Q: What does PBEsol on r2SCAN geometries give for Cr migration by the vacancy mechanism in TiSi2 [Cmcm] (on Ti's site, paired with a vacancy of Ti, axes a < c < b)?
A: The magnetic moment of Cr (at the transition state) is 0.67 μB.

Task: estimate the optB86b-vdW on r2SCAN geometries result for vacancy-assisted Cr migration in ScAl [Pm-3m] (substituting for Al, as a complex with a vacant Al site).
Answer: magnetic moment of Cr (at the transition state) 2.07 μB